First-principles data

[r2SCAN] Sc2MgPd4Al [P4/mmm, #123] (remark: metallic, and in good metals electrons carry most of the heat): Pugh ratio (K/G) = 3.20, speed of sound (longitudinal) = 4.98 km s⁻¹, shear sound velocity = 2.34 km s⁻¹, mean sound velocity vm = 2.63 km s⁻¹, characteristic Debye temperature Θ = 308 K, minimum lattice thermal conductivity = 0.83 W/(m·K)